First-principles data

crystal  space group  functional  result
monoclinic Be1 F6 K1 Lu1  P2_1/m  HSE06 hybrid DFT  heat of formation -3.7 eV atom⁻¹
rhombohedral Ag15 Gd4 In5  R3m  r2SCAN meta-GGA  decomposition energy (negative if stable) 43 meV/atom; density of states at the Fermi energy 0.25 per eV per atom